Crystal; Symmetry; Case; Functional; Remark; Defect formation enthalpy ΔHf [eV]
InAl₄As₂Sb₃; Cm, #8; neutral antimony-on-arsenic antisite defect (SbAs) (site 2 of 2), 30 atoms per supercell, pure elements as reference; HSE06; doubtful: it includes the strain energy of another functional's geometry; 0.61